Computed values

* CsTmZnSe3 (Cmcm, No. 63), H interstitial, in the growth that favours it most: r²SCAN+rVV10 with HSE06 band edges energy of formation for net charge +1 with the electron chemical potential at the VBM 0.59 eV, energy of formation for net charge 0 with the electron chemical potential at the VBM 2.70 eV, energy of formation for net charge -1 with the electron chemical potential at the VBM 3.96 eV
* RbMoO3(IO3) (Pna21), O vacancy, site 4a at 0.06 0.52 0.97, in equilibrium with the phases into which the crystal would decompose: r²SCAN with HSE06 band edges (remark: further charges may be stable) energy of formation for net charge +2 with the electron chemical potential at the VBM -2.61 eV, energy of formation for net charge +1 with the electron chemical potential at the VBM 0.01 eV
* YAgMgF6 (P42nm), F vacancy, site 4c at 0.17 0.17 0.51, in the growth that favours it most: r²SCAN with HSE06 band edges (remark: further charges may be stable) energy of formation for net charge +1 with the electron chemical potential at the VBM 0.07 eV, energy of formation for net charge 0 with the electron chemical potential at the VBM 3.25 eV, energy of formation for net charge -1 with the electron chemical potential at the VBM 5.80 eV
* LaTa3O9 (Pnma, No. 62), Zr incorporated on the La sublattice, in the growth that favours it most: r²SCAN with HSE06 band edges (remark: further charges may be stable) energy of formation for net charge +1 with the electron chemical potential at the VBM -2.25 eV